First-principles data

Formula  Case  Method  Remark  Initial-state Ga 1s binding-energy shift (relative to its element's mean in the defect-free film) [eV]  Initial-state Ga 1s binding-energy shift (relative to the same atom without the defect) [eV]
a-In-Ga-O (cation ratio In:Ga = 1:5)  Ga atom (bonded to 4 O; 2.52 Å from the defect) at interstitial H (charge +1; as a hydroxyl; nearest metals Ga at 2.5 Å, In at 2.6 Å, Ga at 2.6 Å, In at 2.6 Å and Ga at 2.7 Å)  r2SCAN  not checked against measurements; a learned potential made the glass; without the cell's charged background, about 0.2 eV higher per unit of positive charge; with the core hole its sign may differ  0.50  0.15
amorphous phase of In-Ga-Zn-O with 1:4:1 cation stoichiometry  Ga atom (bonded to 4 O; 2.39 Å from the defect) at interstitial H (charge -1; as H on metal; nearest metals Zn at 1.6 Å, Ga at 1.8 Å, Ga at 2.4 Å, Ga at 2.8 Å and Ga at 2.9 Å)  r2SCAN  not checked against measurements; a learned potential made the glass; usually not the lowest form at this charge; includes a lasting rearrangement of the glass; without the cell's charged background, about 0.2 eV higher per unit of positive charge; with the core hole its sign may differ  0.09  -0.06